At the PBEsol ΔSCF on r²SCAN+rVV10 geometries level, a surface Hf atom (bonded to 4 F and 4 O; 2.2 Å below the adsorbate-free surface's top heavy atom) beside intact adsorbed ClF3 on surface-fluorinated (-111)-oriented monoclinic HfO₂ (fluorine areal density 18.3 nm⁻²) (surface coverage 0.76 nm⁻²) (remark: its lab check passed, but had no case like this; the surface is metastable, as it has a lower form; partly dissociated, with a bond stretched by over 18%; its calibration, in a metal, may not carry over; a bond of the surface opens; less sure for a transition metal in a compound) shows an EB(Hf 4f7/2) (adsorbate-free surface E_vac = 0, calibrated to one experimental line) of 24.21 eV.